Calculated properties

With r2SCAN+rVV10, we obtain for Cu2MgSiTeSe3 in Cm a B0 of 65 GPa.
With DFT (r2SCAN), we obtain for K2NaBP2 in C2/m a B0 of 22 GPa.
With r2SCAN+U, we obtain for InV3O9 in C2/c a shear modulus G of 21 GPa and a Young's modulus of 52 GPa.
Calculations on SrW31 in Fm-3m with DFT (r2SCAN) yield a shear modulus G of 140 GPa and a Young's modulus of 362 GPa.